We ran SevenNet-0 (machine-learned potential) on monoclinic ordered Mg0.5Zn0.25Cd0.25SnO3 in Pm (remark: doubtful: the cell and its end members may not have kept one structure) and found that its energy of mixing from MgZnSn2O6 and MgCdSn2O6 in the Pmc21 structure is 2.380 meV/atom.